DFT results

* Bi2O2ICl (Pmn21): PBE+D3(BJ) electron effective mass m* 0.55 m₀
* lonsdaleite (C) (P63/mmc), at 4 GPa: DFT-LDA electron effective mass m* 0.37 m₀ [measured: C (diamond, Fd-3m) at ambient pressure: electron mass 0.386 m_e (single crystal, conductivity, time-resolved cyclotron resonance)]
* ordered Sn₀.₂₅Si₀.₂₅Ge₀.₅ (I4̄2d, No. 122): DFT (PBEsol) electron effective mass m* 0.12 m₀
* LiZnP (F-43m): revPBE (remark: doubtful) electron effective mass m* 0.13 m₀
* Sc₂Ge₂Se₅, two-dimensional (2D) nanosheet, both in-plane lattice constants changed by +2%: DFT-LDA electron effective mass m* 0.16 m₀
* GaScO₃ (Cm, No. 8): rev-vdW-DF2 electron effective mass m* 0.41 m₀
* ordered In₀.₂Al₀.₈P (R3m, No. 160): DFT (PBE) electron effective mass m* 0.35 m₀
* TiSn₃O₈ (Immm, No. 71): GLLB-SC electron effective mass m* 0.34 m₀
* ordered Cd₀.₅Zn₀.₅S (P3m1, No. 156), (0001) plane strained biaxially by +0.5%: mBJ electron effective mass m* 0.27 m₀
* MgAl₂O₄ (R3m, No. 160), (0001) plane strained biaxially by -1%: LAK electron effective mass m* 0.40 m₀
* Li₂BiNbO₆ (R3, No. 146): DFT-LDA electron effective mass m* 0.79 m₀
* MgZn₂O₃ (C2/m, No. 12), +1.6% [100] uniaxial strain: DFT (PBEsol) electron effective mass m* 0.23 m₀
* InGaAlP₃ (P3m1, No. 156): WC electron effective mass m* 0.10 m₀
* ScBi₂FeO₆ (R3, No. 146), -1.2% [0001] uniaxial strain: DFT (PBEsol) (remark: doubtful) electron effective mass m* 3.48 m₀
* PF5 (P63/mmc), +4.5% shear strain between [1-100] and [0001]: rev-vdW-DF2 electron effective mass m* 0.72 m₀
* ordered InSe₀.₂₅S₀.₇₅ (P6̄m2, No. 187): r2SCAN+D3(BJ) electron effective mass m* 0.17 m₀
* Li₂PbWO₆ (P4/m, No. 83): DFT (r2SCAN) electron effective mass m* 0.21 m₀
* RbAu₃Se₂ (P3̄m1, No. 164), (0001) plane strained biaxially by +3.6%: DFT (PBEsol) electron effective mass m* 0.29 m₀
* ordered ZrS₁.₅Se₀.₅, two-dimensional (2D) nanosheet, both in-plane lattice constants changed by -0.8%: DFT (PBEsol) (remark: doubtful) electron effective mass m* 1.02 m₀
* Mg₂TiSiO₆ (R3, No. 146): DFT-LDA electron effective mass m* 2.03 m₀
* α-Zn3P2 (P42/nmc): DFT (PBE) electron effective mass m* 0.15 m₀
* CsAu3S2 (P-3m1): DFT (PBE) electron effective mass m* 0.42 m₀
* GaAlN2 (P3m1), +2% uniaxial strain along [1-100], other dimensions held: PBEsol+D3 electron effective mass m* 0.22 m₀
* alpha-Na₂CO₃, (0001) plane strained biaxially by +4.5%: DFT (r2SCAN) electron effective mass m* 0.60 m₀